{"compound": "CsInTe2", "space_group": "C2/c, monoclinic", "system": "r2SCAN+rVV10 optimized structure", "method": "HISS", "computed band gap [eV]": 2.60, "experiment": "CsInTe2 (I4/mcm): band gap 2.16 eV"}
{"compound": "β-Na2S2", "space_group": "P63/mmc", "method": "AM05", "computed band gap [eV]": 1.27}